Simulation summary

the gas-phase ligand exchange MoF6 + BCl3 → MoClF5 + BCl2F by ωB97X-D3(BJ) → Mo-Cl distance (new bond in the first product) 2.24 Å, Mo-Cl Mayer bond order (new bond in the first product) 1.19, Hirshfeld charge on the Mo in the first product 1.06 e, B-F distance (new bond in the second product) 1.32 Å, B-F Mayer bond order (new bond in the second product) 1.27, Hirshfeld charge on the B in the second product 0.25 e